Task: estimate the PBE result for CaBiI (space group Fmmm) (at 4 GPa) (remark: doubtful).
Answer: N(E) within ~0.2 eV of EF 0.203 states/eV per atom

Task: estimate the PBE result for cubic perovskite lead titanate (started as Pmmm).
Answer: ΔEf -2.30 eV/atom
In the lab, PbTiO3 (tetragonal, P4mm) shows a formation enthalpy of -1145.2 kJ/mol, or -2.3738 eV/atom (298 K).

Q: What does PBEsol give for ordered Mg0.25Cd0.25Zn0.5O (space group Cm)?
A: The calculated electronic band gap is 0.71 eV.

Task: estimate the PET-OMat-S (machine-learned potential) result for K4Sb2O5 (space group Amm2) (-1.2% uniaxial strain along [001]).
Answer: strain energy 0.283 meV per atom and uniaxial stress σ (positive in tension) -0.358 GPa

Q: What does PW91 give for a sheet of SnCuO2 (+1.6% uniaxial strain along a shortest lattice vector)?
A: The calculated electronic band gap is 0.00 eV.

Task: estimate the PBE result for delta-molybdenum mononitride (space group P63mc) (-0.5% biaxial strain in the (0001) plane).
Answer: a-axis lattice constant 5.716 Å, c 5.689 Å, crystallographic density Dx 9.073 g/cm3, mean nearest-neighbor separation 2.148 Å, shortest Mo–neighbor distance in the first coordination shell 2.133 Å and longest Mo–X distance (X = first-shell neighbor) 2.224 Å
When unstrained MoN (hexagonal) is measured, the density is 9.2 g/cm³ (298 K). When unstrained MoN (hexagonal, P63mc) is measured, a = 5.725, c = 5.608 Å (superstructure cell with doubled axes).

Task: estimate the PBEsol result for ordered Ta0.5Nb0.5Mo (space group P2/m).
Answer: atomic volume 16.3 Å3/atom

Task: estimate the PBE result for ZnSe (space group P63mc) (on the lattice of ZnS).
Answer: elastic stiffness constant C33 171.6 GPa and elastic stiffness constant C44 18.70 GPa